First-principles data

Within DD-PBE0, chlorine substituting for oxygen in amorphous InGaZnO4 (oxygen position formerly bound to one zinc (1.96 Å) and two indium atoms (2.03, 2.08 Å)) (remark: a learned potential made the glass; not checked against measurements; one site in one model) is found to have an energy of the oxygen vacancy filling reaction with half a molecule of Cl2 (defect charge 0 unfilled and +1 filled, Fermi level at the conduction band minimum, negative if favoured) of -1.27 eV and an energy of the oxygen vacancy filling reaction with half a molecule of Cl2 (defect charge +2 unfilled and +1 filled, Fermi level at the conduction band minimum, negative if favoured) of -2.23 eV. A missing Hf atom (v_Hf) in hafnon (hafnium(IV) silicate) (charge +1, spin 1/2, about C1 symmetry, nucleus: Hf with 8 O at 2.11 to 2.29 Å, 4.22 Å from the atom with the most spin) was studied in DD-PBE0 on HSE06 geometries (remark: the state is in doubt), where its spin-up minus spin-down electron count in the atom's Voronoi cell equals 0.000 electrons. Within optB88-vdW//r2SCAN+rVV10, the reaction Hf(MeCp)2Me(OMe) → C14H19HfO* + H* (by C-H scission; Hf(MeCp)2Me(OMe) = methoxo(methyl)bis(methylcyclopentadienyl)hafnium) at a full inhibitor layer of trimethoxy(propyl)silane (bound by Si(nPr)(OMe)3 → SiC5H13O2* + CH2O* + ½ H2; 2.0 per nm²) on clean tungsten (110) surface (slab cell with a surface area of 1.48 nm²) (remark: not checked against measurements; a product has no bond to the surface, and might desorb; the reference layer relaxed to a lower form) is found to have an adsorbed-product state energy with respect to the isolated reactants of -0.17 eV. Within r2SCAN, O_i defect in amorphous In-Zn oxide, cation ratio In:Zn = 5:1 (site of a peroxide dumbbell at defect charge 0, one O lying 1.95 Å from Zn and 2.36 Å from In, its partner 2.12 Å from Zn and 2.15 Å from In, Fermi level at E_C, half of one O2 molecule as reference) (remark: a learned potential made the glass; not checked against measurements, and a related check on crystals missed; a single hole may be bound too weakly; one site in one model) is found to have an energy of formation for charge state -1 of 0.26 eV. A Cl atom (in BCl2; bonded to B; one of 2 alike) of reacted BCl3 (split into CH3BCl2 (with CH3 from the slab, with no bond to the surface) and Cl (on Si)) on α-cristobalite SiO2(101) with 2.4 OSiMe3 and 2.4 OH per nm² (coverage 0.61 per nm²) was studied in r2SCAN on r2SCAN+rVV10 geometries (remark: one of several forms of this termination; other products may be lower), where its Cl Bader charge (ground state) equals -0.71 e, its Bader charge on Cl in the core-hole state, including the charge of the hole equals 0.05 e, its Bader electron gain ΔN of the adsorbate in response to core ionization (overestimates the transferred charge) equals 0.20 and its spread of initial-state Cl 2p3/2 binding-energy shifts over like sites (maximum minus minimum) equals 0.07 eV. A Mo atom (bonded to 5 Cl, and to 3 Cu of the surface) of intact adsorbed MoCl5 on adsorbate-free Cu(111) (adsorbed at an areal density of 1.14/nm²) was studied in r2SCAN ΔSCF on r2SCAN+rVV10 geometries (remark: not checked against measurements; about the mean of a spin-split line; less sure for a transition metal in a compound), where its initial-state part of the Mo 3d5/2 shift (relative to Mo bonded to 6 C in gaseous hexacarbonylmolybdenum, after adding the adsorbate-free surface's work function) equals 1.03 eV. The reaction Si-N + NH3 → Si-NH2 + H-N of one molecule with one Si-N bond in Si2N2O in non-crystalline form (at a typical 1.75 Å bond making Si–N–Si angles of 90° and 151°, target Si bonded to 4 N, leaving N to 3 Si) was studied in r2SCAN+rVV10 (remark: a learned potential made the glass; other bonds change too), where its ZPE(pre-reaction complex) − ZPE(free molecule) − ZPE(empty glass) equals 0.19 eV. SiClN(CH3)2/C49-TiSi2(021) (Si-terminated, a < c < b) was studied in r2SCAN+rVV10//rev-vdW-DF2 (remark: the same calculation in rev-vdW-DF2 missed its lab check), where its formation energy relative to CH4(g), NH3(g), SiH4(g), HCl(g) and H2(g) equals -0.33 eV.